When the (100) facet of Al3Ag8 (C2/m) (8.8 Å film) is calculated with r2SCAN meta-GGA, the density of electronic states g(E) within roughly 0.2 eV on either side of the Fermi level is 0.315 states/eV per atom. When Y3PSbAs (C2/m) is calculated with DFT-LDA (remark: doubtful: it includes the strain energy of another functional's geometry), the energy relative to the composition-weighted average of Y3PSb2 and Y3PAs2 in their P-3m1 forms is 23.53 meV/atom. We ran HSE06 hybrid DFT on a substitutional barium impurity at the calcium site (BaCa) (next to 6 Au and 2 Pd) in Au5PdCa6 (C2/m) (1 in 18) (remark: doubtful: it includes the strain energy of another functional's geometry) and found that its substitution energy E_sub is 0.45 eV. We ran DFT (PBEsol) on CuIrBa (C2/m) and found that its lowest Γ-point phonon frequency excluding acoustic modes (imaginary reported as negative) is 62.20 1/cm. When Y substituting for Zr in SrZrP2O8 (P-1) (1 in 4) is calculated with r2SCAN meta-GGA, the M_tot per cell is 1 Bohr magnetons and the largest single-site spin moment (m_max) is 0.307 Bohr magnetons. We ran r²SCAN+SOC on a substitutional aluminum impurity at the gallium site (AlGa) in Ga2Zr2Hf (P4/mbm) (1 in 12) (remark: doubtful: it includes the strain energy of another functional's geometry) and found that its substitution energy E_sub is 0.46 eV. When the (010) facet of Fe4Mn (Fmmm) (3.9 Å film) is calculated with DFT (PBEsol) (remark: doubtful), the density of electronic states g(E) within roughly 0.2 eV on either side of the Fermi level is 1.054 states/eV per atom, the electron spin polarization in an energy window around E_F is -21.01 % and the largest single-site spin moment (m_max) is 2.490 Bohr magnetons. Measurements on AlSb (F-43m) find an electron affinity of 3.64 eV. We ran SOGGA on the (101) surface of AlSb (P42/mnm) (11.3 Å film) and found that its electron affinity is 4.07 eV. We ran HSE06 hybrid DFT on the (100) facet of Ti5Te (Cmmm) (4.0 Å film) and found that its work function is 3.85 eV. When the (100) facet of La2SrS2F4 (I4/mmm) (8.0 Å film) is calculated with MS0, the theoretical direct gap E_g,dir is 3.158 eV. We ran DFT (PBEsol) on a (110) surface slab of SnNbTiHf (about 12 Å thick, with Al for the outermost Sn) and found that its density of electronic states g(E) within roughly 0.2 eV on either side of the Fermi level is 1.058 states/eV per atom. We ran MVS on Pd2TeSe6 (P-31m) and found that its density of electronic states g(E) within roughly 0.2 eV on either side of the Fermi level is 0.436 states/eV per atom. When a neutral vacancy on the platinum sublattice (VPt) (site 4 of 5) in Pt12Mn3Hf (P4/mmm) (32-atom cell, from the pure elements) is calculated with DFT (PBEsol), the formation energy is 1.90 eV. We ran r²SCAN+rVV10 on a neutral thallium self-interstitial (Tl_i) in Au3TlO6 (C2/m) (30-atom cell, from the pure elements) and found that its formation energy is 2.48 eV. We ran HSE06 hybrid DFT on the (11-20) facet of NbCaB4 (P6/mmm) (4.6 Å film) and found that its work function is 3.58 eV. When a substitutional gold impurity at the ruthenium site (AuRu) (site 4 of 4) in CuCo9Ru4 (P3m1) (6.25% Au) is calculated with r2SCAN meta-GGA, the density of electronic states g(E) within roughly 0.4 eV on either side of the Fermi level is 0.945 states/eV per atom, the electron spin polarization in an energy window around E_F is -27.02 %, the M_tot per cell is 60.24 Bohr magnetons and the largest single-site spin moment (m_max) is 1.887 Bohr magnetons.